DFT results

With r2SCAN+rVV10, we obtain for an unsupported (101) nanosheet comprising 10 cationic layers of orthorhombic Pca21-HfO2 (polar c axis, bare surfaces) (remark: this method missed its lab check; it may have no barrier to the lower form; only metastable) a deviation of the cation interplanar spacing d_1,2 from its bulk value (planes indexed from the surface with positive polarization charge) of 0.0 %, a deviation of the cation interplanar spacing d_2,3 from its bulk value (planes indexed from the surface with positive polarization charge) of -4.3 %, a deviation of the cation interplanar spacing d_3,4 from its bulk value (planes indexed from the surface with positive polarization charge) of -3.5 %, a deviation of the cation interplanar spacing d_4,5 from its bulk value (planes indexed from the surface with positive polarization charge) of 3.9 %, a deviation of the cation interplanar spacing d_5,6 from its bulk value (planes indexed from the surface with positive polarization charge) of 0.5 % and a deviation of the cation interplanar spacing d_6,7 from its bulk value (planes indexed from the surface with positive polarization charge) of 0.3 %. Calculations on an unsupported (001) nanosheet comprising 6 cationic layers of t-Hf0.5Zr0.5O2 (P42/nmc) (hkl for a 3.6 × 3.6 × 5.2 Å cell, Hf/Zr planes alternating, 1 × (O → 2 Cl) per face per 26 Å²) with r2SCAN+rVV10 (remark: not checked against measurements; the film left that phase as it relaxed, and what it became depends on the search) yield a (d_1,2 − d_bulk)/d_bulk for cation planes numbered from the surface (mean over both sides of the slab) of -5.3 %, a (d_2,3 − d_bulk)/d_bulk for cation planes numbered from the surface (mean over both sides of the slab) of 0.1 % and a (d_3,4 − d_bulk)/d_bulk for cation planes numbered from the surface (mean over both sides of the slab) of 0.2 %. Calculations on an unsupported (101) nanosheet comprising 8 cationic layers of orthorhombic Pca21-ZrO2 (polar along c, each face carrying 1 NH3 per 37 Å² surface cell) with r2SCAN+rVV10 (remark: not checked against measurements; it may have no barrier to the lower form; only metastable) yield a deviation of the cation interplanar spacing d_1,2 from its bulk value (planes indexed from the surface with positive polarization charge) of -16.5 %, a deviation of the cation interplanar spacing d_2,3 from its bulk value (planes indexed from the surface with positive polarization charge) of 13.0 %, a deviation of the cation interplanar spacing d_3,4 from its bulk value (planes indexed from the surface with positive polarization charge) of -5.8 %, a deviation of the cation interplanar spacing d_4,5 from its bulk value (planes indexed from the surface with positive polarization charge) of 2.4 %, a deviation of the cation interplanar spacing d_5,6 from its bulk value (planes indexed from the surface with positive polarization charge) of 0.3 % and a deviation of the cation interplanar spacing d_6,7 from its bulk value (planes indexed from the surface with positive polarization charge) of 6.7 %.